{"formula": "elementary step Mo(NH3)(CO)3* → Mo(CO)3* + NH3* on the Mo/N termination of β-Mo2N(001)", "xc": "rev-vdW-DF2", "remark": "this method missed its lab check", "activation energy from the adsorbed reactant [eV]": 0.89}
{"formula": "gas-phase ion-pair process e⁻ + Zn(NH2)2 → Zn(NH2)⁺ + NH2⁻ + e⁻", "xc": "r2SCAN-D4//ωB97X-D3(BJ)", "remark": "not checked against measurements", "thermochemical reaction threshold ΔE(0 K) [eV]": 11.05}
{"formula": "bare Pnma-NiSi(010) (shortest cell edge along b)", "case": "surface Si atom (bonded to 4 Ni and Si, and to Si of the adsorbate; 0.1 Å above the adsorbate-free surface's top heavy atom) beside reacted trisilylamine (split into H7NSi3 (on Ni and Si), H (on Si) and H (on Ni)), coverage 0.89 per nm²", "xc": "r2SCAN on r2SCAN+rVV10 geometries", "remark": "the thin slab distorts; the surface is metastable, as it has a lower form; other products may be lower", "Bader effective charge of silicon in the ground state [e]": 0.47, "Bader charge of Si with the core hole (hole charge included) [e]": -0.64}
{"formula": "aqueous hydrolysis of the silicon–nitrogen bond by H2O in silicon nitride modeled as the Si(NH2)(OH)2-NH2 cluster", "case": "3 further explicit waters, in pure water, associative path", "xc": "LC-ωPBE-D3(BJ)/SMD//B3LYP-D4", "remark": "this method missed its lab check; in ωB97M-V/SMD it lies below a neighboring minimum, so is no barrier from that side", "free energy of the third transition state (2 hydrogen transfers) relative to the isolated reactants at 25 °C [kJ mol⁻¹]": 45.8}
{"formula": "substitutional Cu impurity at a lattice site 2.5 Å beneath the (111) surface of Mo", "xc": "r2SCAN+rVV10 on rescaled rev-vdW-DF2 geometries", "remark": "the same calculation in rev-vdW-DF2 missed its lab check on pure metals; reference state: run without spin, though it may be magnetic", "E_seg (vs. equivalent site 5.2 Å deep, negative when this site is preferred) [eV]": -0.03}
{"formula": "the gas-phase ion-pair formation e⁻ + VO(OMe)2 → V(OMe)2⁺ + O⁻ + e⁻", "xc": "PBE0-D3(BJ)//ωB97X-D3(BJ)", "remark": "not checked against measurements", "thermochemical reaction threshold ΔE(0 K) [eV]": 11.42}
{"formula": "(Al, Sb) co-doped anatase TiO2 (2 Al_Ti + 2 Sb_Ti in 8 f.u.)", "case": "lowest arrangement found, stress-free, space group C2/m, the ideal anatase cell's axes a ≤ b", "xc": "DFT (PBEsol)", "remark": "the same calculation in r2SCAN+rVV10 missed its lab check", "frequency of the soft mode polarized along a [cm^-1]": 169, "soft phonon frequency for polarization along b [cm^-1]": 73, "polar soft-mode frequency ω_SM along c [cm^-1]": 375, "soft-mode fraction of the ionic dielectric constant along a": 0.21, "proportion of the ionic dielectric response along b arising from the soft phonon": 0.14, "soft-mode fraction of the ionic dielectric constant along c": 0.15}
{"formula": "CH3CHCHC on the Sc/Si-terminated ScSi(010) surface (c < a < b setting)", "xc": "r2SCAN+rVV10//rev-vdW-DF2", "remark": "the same calculation in rev-vdW-DF2 missed its lab check; the program warned about an electronic state", "formation energy w.r.t. CH4(g) + H2(g) [eV]": 4.25}
{"formula": "loss of one I atom from adsorbed SiI2CH3 to the surface, forming SiICH3* and I*, on Si-terminated Mo3Si(110)", "xc": "RPBE//rev-vdW-DF2", "activation energy from the adsorbed reactant [eV]": 0.20}
{"formula": "ferroelectric orthorhombic hafnium oxide", "case": "C on the O site complexed with C on the O site (CO–CO), in its lowest form at each charge", "xc": "hybrid DFT (HSE06)", "remark": "the supercell may bias an open shell's anisotropy; not checked against measurements", "lowest principal value of the elastic dipole tensor for q = +1, E_F = E_VBM (positive = expansive) [eV]": -3.0, "median eigenvalue of P_ij for q = +1 and E_F = E_v (positive = lattice expansion) [eV]": 11.1, "P_1 in the +1 charge state for E_F = E_v (elastic dipole principal values ordered P_1 ≥ P_2 ≥ P_3, positive for dilatation of the crystal) [eV]": 23.2}
{"formula": "two-atom system of uncharged Cs and Tl in free space", "case": "lowest electronic state found, the interaction energy over the bare nuclei's repulsion", "xc": "scalar-relativistic r2SCAN", "remark": "not checked against measurements; lacks spin-orbit coupling, which matters here", "ratio of the interatomic potential to the unscreened nuclear Coulomb repulsion at 2 Å": 0.000291, "ratio of the interatomic potential to the unscreened nuclear Coulomb repulsion at 2.2 Å": 0.000157, "ratio of the interatomic potential to the unscreened nuclear Coulomb repulsion at 2.4 Å": 7.58e-05, "ratio of the interatomic potential to the unscreened nuclear Coulomb repulsion at 2.6 Å": 2.74e-05, "ratio of the interatomic potential to the unscreened nuclear Coulomb repulsion at 2.8 Å": -7.17e-07, "ratio of the interatomic potential to the unscreened nuclear Coulomb repulsion at 3 Å": -1.57e-05}
{"formula": "pristine TiN(100)", "case": "surface N atom (bonded to 5 Ti, and to Ru of the adsorbate; 0.1 Å below the adsorbate-free surface's top heavy atom) beside intact adsorbed (benzene)(1,3-cyclohexadiene)ruthenium, coverage 0.86 per nm²", "xc": "r2SCAN ΔSCF on r2SCAN+rVV10 geometries", "remark": "its lab check passed, but had no case like this; partly dissociated, with a bond stretched by over 18%", "Fermi-referenced N 1s XPS binding energy calibrated to a single measured peak [eV]": 397.38, "N 1s relative binding energy (substrate line set to zero) [eV]": 0.16, "ΔBE_initial(N 1s) vs. substrate peak [eV]": 0.24, "final-state contribution to the N 1s core-level shift relative to the substrate peak [eV]": -0.08}
{"formula": "rutile tin dioxide", "case": "Fe interstitial (Fe_i), charge +3, 5 unpaired electrons, no free-carrier scattering, 1e20 defects/cm³, averaged over directions", "xc": "PBEsol (partly with r2SCAN force constants) + T-matrix and Boltzmann transport", "remark": "the same calculation in r2SCAN missed its lab check on dopants that give free carriers; the defect's scattering is probably a little low; leaves out scattering by the defect's spin or reorientation; rough, as an atom is too loosely held to be harmonic", "lattice thermal conductivity κ_L at 300 K for a boundary mean free path of 20 nm [W/m·K]": 7.72, "lattice thermal conductivity κ_L at 300 K for a boundary mean free path of 100 nm [W/m·K]": 12.0, "lattice thermal conductivity κ_L at 300 K for a boundary mean free path of 1000 nm [W/m·K]": 17.2}
{"formula": "Cl-covered Si0.5Ge0.5(001) 2×1 surface, epitaxially strained by −2.0% to match Si", "case": "reaction SiCl2(g) + Cl* → SiCl3* (insertion in a surface bond) at a surface Si atom, 2.36 nm² cell", "xc": "ωB97M-V//r2SCAN+rVV10 with a CCSD(T) cluster correction", "remark": "not checked against measurements; one random arrangement of the alloy", "activation energy from the adsorbed state [eV]": 0.55, "apparent barrier referenced to separated reactants [eV]": 0.23, "reverse reaction barrier [eV]": 1.89, "overall energy barrier (largest rise from any state to a later one) [eV]": 0.55}
{"formula": "gaseous SnOF", "case": "name: fluorooxotin", "xc": "binary-encounter-Bethe (BEB) theory on Hartree-Fock orbitals with an ωB97M-V threshold", "total electron ionization (EI) cross-section maximum [Å²]": 5.54}
{"formula": "InGaZnO4 in a low-density amorphous state at 5.24 g/cm³", "case": "O atom (bonded to 2 Ga and 1 Zn; 2.98 Å from the defect) at an O vacancy (charge +2; the missing O was bonded to 1 In and 2 Ga; nearest metals Ga at 1.9 Å, Ga at 2.0 Å, In at 2.6 Å, In at 3.0 Å and Zn at 3.5 Å)", "xc": "LAK on r2SCAN geometries", "remark": "such values missed their lab check; a learned potential made the glass", "C_Q (e²qQ/h) of ¹⁷O [MHz]": 6.60}
{"formula": "the gas-phase dissociative ionization e⁻ + Si(nPr)Cl3 → Si(nPr)Cl2 + Cl⁺ + 2 e⁻", "xc": "ωB97M-V//ωB97X-D3(BJ)", "remark": "not checked against measurements", "thermochemical reaction threshold ΔE(0 K) [eV]": 17.87}
{"formula": "an isolated pair of neutral Ti and Ga atoms", "case": "lowest electronic state found, relative to the separate atoms", "xc": "scalar-relativistic CCSD(T)", "remark": "not checked against measurements", "pair potential V(r) at r = 0.25 Å [eV]": 7476.7, "pair potential V(r) at r = 0.3 Å [eV]": 4836.7, "pair potential V(r) at r = 0.35 Å [eV]": 3309.7, "pair potential V(r) at r = 0.4 Å [eV]": 2366.9, "pair potential V(r) at r = 0.45 Å [eV]": 1675.3, "pair potential V(r) at r = 0.5 Å [eV]": 1183.4}
{"formula": "clean Si(001)-2×1, with one Sb atom in the nearest like top site that isn't bonded to the site", "case": "reaction Si2H6(g) → Si2H5* + H* (dissociative adsorption) at the two atoms of one dimer (bare Si and bare Si), 2.36 nm² cell", "xc": "r2SCAN+rVV10", "R(Si-Si) in the transition-state geometry, new bond [Å]": 2.95, "d(H–Si) at the TS (bond formed) [Å]": 1.62, "transition-state interatomic distance of the Si–H bond broken in the reaction [Å]": 1.68, "lower bound on the size of the imaginary frequency along the reaction coordinate at the TS [cm^-1]": 143}
{"formula": "one Nb atom on free-standing monolayer 1H-MoS2 with O in place of one S of the upper face", "xc": "r2SCAN+rVV10", "remark": "this method missed its lab check; a lower state that displaces an atom of the sheet isn't counted", "E_b at the lowest-energy site, relative to the free atom (positive = bound) [eV]": 3.30, "most favorable site energy measured from bulk niobium [eV]": 3.46, "energy at the most stable site relative to an adatom on the pristine sheet [eV]": -0.64}
{"formula": "bare W(110)", "case": "(cyclopentadienyl)tris(dimethylamido)hafnium adsorbed on a full inhibitor layer of trimethylamine (bound by NMe3 → C3H8N* + ½ H2; 3.4 per nm²), less one molecule per cell,, 1.48 nm² cell", "xc": "rev-vdW-DF2//r2SCAN+rVV10", "remark": "not checked against measurements", "adsorption energy for molecular (undissociated) adsorption, negative if favorable [eV]": -0.92}
{"formula": "Mg2Ir5BeB2", "sg": "P4/mbm", "case": "r2SCAN structure", "xc": "DFT (r2SCAN)", "areal ballistic conductance for transport normal to the (001) plane [×10¹⁵ S/m²]": 0.885, "areal ballistic conductance for transport normal to the (100) plane [×10¹⁵ S/m²]": 0.412, "areal ballistic conductance for transport normal to the (110) plane [×10¹⁵ S/m²]": 0.390, "areal ballistic conductance for transport normal to the (101) plane [×10¹⁵ S/m²]": 0.856, "areal ballistic conductance for transport normal to the (111) plane [×10¹⁵ S/m²]": 0.831}
{"formula": "clean Si(001)-2×1, with one Sn atom just under the site", "case": "reaction AsH3(g) → AsH2* + H* (dissociative adsorption) at the two atoms of one dimer (bare Si and bare Si), 2.36 nm² cell", "xc": "transition-state theory on HSE06-D3(BJ)//r2SCAN+rVV10", "remark": "r2SCAN+rVV10 missed its lab check on barriers; the adsorbed state is at another site", "base-10 logarithm of the rate constant (s⁻¹) at 400 °C, with the adsorbed state as the initial state": 7.6, "base-10 logarithm of the rate constant (s⁻¹) at 600 °C, with the adsorbed state as the initial state": 8.7, "base-10 logarithm of the rate constant (s⁻¹) at 800 °C, with the adsorbed state as the initial state": 9.4, "base-10 logarithm of the rate constant (s⁻¹) at 1000 °C, with the adsorbed state as the initial state": 9.9}
{"formula": "SiH3Cl on the bare p(2×2)-reconstructed Ge(100) surface with buckled dimers", "case": "coverage 0.78 per nm², intact", "xc": "RPBE-D3//r2SCAN+rVV10", "remark": "the same calculation in r2SCAN+rVV10 missed its lab check; at best metastable, as a reacted form is lower in r2SCAN+rVV10", "ΔE_ads (negative means binding) [eV]": -0.31}
{"formula": "Zn on Ga's site in free-standing monolayer GaTe", "xc": "hybrid DFT (HSE06)", "remark": "a lower bound, as the guest's own compounds aren't counted; not checked against measurements", "neutral defect formation energy under Ga-rich conditions, with μ_Zn referenced to hcp Zn [eV]": 0.81, "neutral defect formation energy under Te-rich conditions, with μ_Zn referenced to hcp Zn [eV]": -0.12}
{"formula": "ordered Hf0.5Zr0.5O2", "sg": "Pc", "case": "Mn on the Hf site (MnHf), net spin 4 μB at charge -1 and 5 μB at charge -2", "xc": "hybrid DFT (HSE06)", "remark": "such barriers missed their lab check, and real ones can be far lower", "Marcus barrier for electron capture in charge state -1 [eV]": 0.36}
{"formula": "SiF adlayer on the Si-terminated NbSi2 (10-12) facet", "case": "1.53 nm² cell", "xc": "RPBE//rev-vdW-DF2", "remark": "not checked against measurements", "mean formation energy per adsorbate at 0.7 per nm², referenced to HF(g), SiH4(g) and H2(g) [eV]": -1.48, "mean formation energy per adsorbate at 2.0 per nm², referenced to HF(g), SiH4(g) and H2(g) [eV]": -1.46, "mean formation energy per adsorbate at 3.9 per nm², referenced to HF(g), SiH4(g) and H2(g) [eV]": -1.41, "mean formation energy per adsorbate at 7.8 per nm², referenced to HF(g), SiH4(g) and H2(g) [eV]": -1.14, "mean formation energy per adsorbate at 9.8 per nm², referenced to HF(g), SiH4(g) and H2(g) [eV]": -0.94}
{"formula": "4H-silicon carbide", "case": "vacant Si site complexed with P on the Si site (VSi–PSi), 4H polytype, charge -2, spin 1/2, on the hexagonal site of Si and the quasi-cubic site of Si, about C1 symmetry, nucleus: C with 3 Si at 1.78 to 1.79 Å, 3.38 Å from the atom with the most spin", "xc": "r2SCAN on HSE06 geometries", "integrated spin magnetization in the atom's Voronoi volume [electrons]": 0.142}
{"formula": "clean Si(001)-(2×1) with rebonded SB steps", "case": "reaction PH3(g) → PH2* + H* (dissociative adsorption) at two neighbouring rebonded atoms at a step's foot (bare Si and bare Si), 4.73 nm² cell", "xc": "r2SCAN+rVV10", "remark": "a structure isn't fully relaxed; other bonds change too; the steps were kept buckled, though a level form with spins is lower in some methods", "formed P-Si bond length in the final state (FS) [Å]": 2.27, "formed H-Si bond length in the final state (FS) [Å]": 1.49}
{"formula": "free-standing ZrO2 slab (parent phase: polar orthorhombic Pca21, orientation: (011), cation layers: 4)", "case": "polar axis c, with 1 × (F⁻ added on the positive face and O replaced by F on the negative face) per 38 Å² cell", "xc": "one-shot HSE06 on r2SCAN+rVV10 orbitals and geometries", "remark": "this method missed its lab check; the k-mesh can miss a band edge", "ionization energy from the bulk VBM at the positive polar surface [eV]": 9.18, "bulk-referenced IP on the negative side of the polarization [eV]": 7.38}
{"formula": "gas-phase reaction Hf(MeCp)2Me(OMe) + H2O → Hf(MeCp)2Me(OH) + MeOH", "xc": "ωB97M-V//PBE0-D3(BJ)", "remark": "not checked against measurements; the barrier from the reactants' complex may be much higher", "H_TS − ΣH(separated reactants) at 298 K, one step [kJ mol⁻¹]": 20.1, "ΔG^‡ at 298 K, 1 bar for one step, referenced to isolated reactants [kJ mol⁻¹]": 72, "ΔG^‡ at 500 K, 1 bar for one step, referenced to isolated reactants [kJ mol⁻¹]": 107, "ΔG^‡ at 700 K, 1 bar for one step, referenced to isolated reactants [kJ mol⁻¹]": 142}
{"formula": "*CH3CH(CH)NC(CH3)NCH(CH3)CH3 → *CH3CH(CH)NC(CH3)NCH(CH2)CH3 + *H over Co(0001)", "xc": "optB88-vdW//rev-vdW-DF2", "remark": "not checked against measurements", "ΔE of reaction with adsorbates at infinite separation [eV]": 0.13}